Within CCSD(T)//ωB97X-D3(BJ), the unimolecular decomposition of CaCl2(g) to CaCl(g) and Cl(g) (remark: not checked against measurements) is found to have a 0 K bond dissociation energy of 4.97 eV.
Rh(PF3)4* dissociation into Rh(PF3)3* and PF3* on the Al/Rh-terminated RhAl(110) surface was studied in harmonic transition-state theory on optB88-vdW//rev-vdW-DF2 (remark: the same calculation in rev-vdW-DF2 missed its lab check on barriers; the saddle has no imaginary mode on a rigid slab), where its log10 k_f(200 °C) in s⁻¹ equals 11.6, its log10 k_f(300 °C) in s⁻¹ equals 11.7, its log10 k_f(400 °C) in s⁻¹ equals 11.7 and its log10 k_b (s⁻¹ per site, unit coverages) at 300 °C equals -5.1.
Within LC-ωPBE-D3(BJ)/SMD//B3LYP-D4, the aqueous SiF3-OPO(OH)2 + HF2⁻ reaction (Si–O cleavage, cluster model of phosphosilicate glass) (3 extra explicit H2O, [etchant] = 1 M, associative pathway) (remark: this method missed its lab check) is found to have a ΔG of the product complex vs. separated reactants (25 °C) of -99.7 kJ mol⁻¹.
CH3NCC(CH2)O(ads) → CH3NC(ads) + CH2CO(ads) on δ-Ni2Si(100) with Ni termination, axes b < a < c was studied in optB88-vdW//rev-vdW-DF2 (remark: not checked against measurements), where its ΔE of reaction with adsorbates at infinite separation equals 0.16 eV.
Within r²SCAN, sulfur at the coincidence-lattice interface of copper (111) with the (0001) face of β-phase Si3N4 (solute coverage 1 atom per 0.50 nm², 9:1 coincidence cell, 0° rotation, Si3N4 strained -0.3% and -0.3%) (remark: not checked against measurements; an idealized interface, with no sites tried inside the Si3N4; the conductor would break within itself first; the fracture surfaces are metastable; includes a transfer of charge that parted faces wouldn't have) is found to have a solute segregation energy to the free Si3N4 fracture surface relative to a substitutional site in bulk Cu (negative if bound) of -1.38 eV.
Iron substituting for aluminum in alpha-aluminum(III) oxide in R-3c (global-minimum configuration found for each charge state) was studied in HSE (remark: the supercell may bias an open shell's anisotropy; not checked against measurements), where its dE_f/dε_∥ ((001) biaxial strain, tension positive, charge state +1, E_F = E_VBM) equals 72 meV/%, its strain derivative of the defect formation energy for uniaxial stress along [100] (tensile strain positive), charge state +1, E_F at the VBM, minimum over defect orientations equals 17 meV/% and its max ∂E_form/∂ε for [100] uniaxial stress, tension positive, maximum taken over orientations, charge state q = +1, ε_F = VBM equals 37 meV/%.
An O atom (bonded to 2 Ga and 1 Zn; 2.37 Å from the defect) at an O vacancy holding one H (charge -1; as H on metal; the missing O was bonded to 3 Ga; nearest metals Ga at 1.3 Å, Ga at 2.0 Å, Ga at 2.4 Å, Ga at 3.0 Å and Ga at 3.5 Å) in amorphous gallium-zinc oxide (5:1 Ga:Zn) was studied in r²SCAN (remark: such values missed their lab check; a learned potential made the glass; metals trap two of the electrons, and in HSE06 such forms are almost never as stable as charge +1), where its ¹⁷O quadrupolar coupling constant C_Q equals 4.57 MHz and its electric field gradient asymmetry parameter equals 0.40.
the reaction Al(C2H5)2(EtCp)* → Al(C2H5)2* + (EtCp)* on Al-terminated RuAl(100) was studied in optB88-vdW//rev-vdW-DF2 (remark: this method puts whole depositions too far uphill), where its ΔE of reaction with adsorbates at infinite separation equals 0.09 eV.